Computed values

Q: What does rev-vdW-DF2 give for the reaction Zn(C2H5)2* + MoF5* → Zn(C2H5)2F* + MoF4* on Mo(110) (remark: this method missed its lab check; no saddle, as the path falls straight to the products; the top lies below the separated reactants or products)?
A: The barrier along the proposed path, relative to the separately adsorbed reactants is -0.05 eV.